| formula | symmetry | method | result |
|---|---|---|---|
| ordered Mg0.4Cd0.2Zn0.4S | I-4m2 | DFT-r2SCAN | energy above hull (E_hull) 26 meV/atom; cohesive energy of the solid 3.42 eV/atom; mass per unit volume 3.43 g/cm3 |
| C3H4ON2S | P-1 | DFT-HSE06 | calculated VBM–CBM gap 3.80 eV |
| Bi3SbSe6 | P21/m | r2SCAN with spin–orbit coupling | energy separation of the spin-split valence bands 0.00 meV; k-linear spin-splitting coefficient of the valence band 0.00 eV Å; magnitude of the conduction-band spin splitting 0.00 meV; conduction-band spin-splitting constant α 0.00 eV Å |
| Ca2Au6Sn | P-3m1 | DFT-r2SCAN | colour parameter L* 87; a* coordinate in CIELAB color space -1; b* 5; CIE 1976 a,b chroma 5 |
| Sr6Ag2Al | Fmmm | DFT-r2SCAN | n(Ag 4d) per atom summed over filled states 9.9; occupied Ag 4d band center relative to the Fermi level -4.82 eV; n(Al 3p) per atom summed over filled states 3.4; occupied Al 3p band center relative to the Fermi level -0.93 eV |
| PtCuAu14 | Amm2 | DFT-r2SCAN | E_f 0.01 eV/atom |
| Pd3Au3Te8 | R-3m | r2SCAN+rVV10 | maximum ρλ over the transport axes 24.1 ×10⁻¹⁶ Ω m² |
| Hf2ZrCoIr2Al3 | Amm2 | DFT-r2SCAN | volume per atom 16.5 Å3/atom |
| KAg2(SeO3)2 | P-1 | DFT-HSE06 | size of the largest magnetic moment inside any silver atomic sphere 0.23 μB; size of the largest magnetic moment inside any oxygen atomic sphere 0.16 μB |
| YZr5Ru6 | Cmmm | DFT-r2SCAN | density of electronic states at εF 0.24 per eV per atom |
| Cs3TlCe2Se6 | C2/m | DFT-HSE06 | calculated VBM–CBM gap 1.22 eV |
| Na3Ce2NpS6 | C2/m | DFT-r2SCAN | E_f -2.04 eV/atom |
| Na2Pb3ThS6 | C2/m | r2SCAN shifted to the HSE06 gap with spin–orbit coupling | index of refraction for b-polarized light (589 nm) 3.04; index of refraction at 3° to the a-axis for a wavelength of 589 nm 3.05; refractive index at 589 nm for light polarized nearly perpendicular to the ab plane 3.20 |
| CaIn2As2 | R-3m | r2SCAN+rVV10 | Vzz(Ca) 0.52 ×10²¹ V/m²; asymmetry parameter η of the Ca EFG tensor 0.00; Ca quadrupolar coupling constant CQ (absolute value) 0.510 MHz; max. NQR freq. (Ca) 0.109 MHz; Vzz(In) -10.5 ×10²¹ V/m²; asymmetry parameter η of the In EFG tensor 0.00 |
| LuAl | Pbcm | DFT-r2SCAN | Al–Al nearest-neighbor distance 2.69 Å; shortest Lu–Al bond length 2.97 Å |
| Mg3Zn8In | P3m1 | DFT-r2SCAN | reflectance (λ = 450 nm) 83 %; reflectance (λ = 550 nm) 83 %; reflectance (λ = 633 nm) 81 %; reflectance (λ = 650 nm) 81 % |
| NiPd2As2 | Ibam | DFT-r2SCAN | average Bader volume of Ni 10.9 Å^3; average Bader volume of Pd 16.2 Å^3; average Bader volume of As 16.7 Å^3 |
| Zr6P2S | C2/m | DFT-r2SCAN | E_f -1.18 eV/atom |
| La3AsSe6 | Cmc2_1 | r2SCAN with spin–orbit coupling | energy separation of the spin-split valence bands 3 meV; magnitude of the conduction-band spin splitting 12 meV |
| Ba6SbTe2I3 | C2/m | r2SCAN+rVV10 | elastic tensor component C46 12.0 GPa |
| Gd6H2C3O | C2/m | DFT-r2SCAN | O local moment -0.05 μB |
| Na2InNpCl6 | R3 | r2SCAN+U | energy above hull (E_hull) 46 meV/atom; mass per unit volume 3.46 g/cm3 |
| Cs2LiScI6 | P-3m1 | r2SCAN+rVV10 | valence-band hole effective mass within the ab plane 0.88 m0; mh* along c 1.6 m0 |
| C16H12O2S | P-1 | r2SCAN+rVV10 | n(C 2p) per atom summed over filled states 2.9; DOS-weighted average of E − E_VBM over occupied C 2p states -4.62 eV; n(H 1s) per atom summed over filled states 0.7; DOS-weighted average of E − E_VBM over occupied H 1s states -5.75 eV; n(O 2p) per atom summed over filled states 4.8; DOS-weighted average of E − E_VBM over occupied O 2p states -3.54 eV |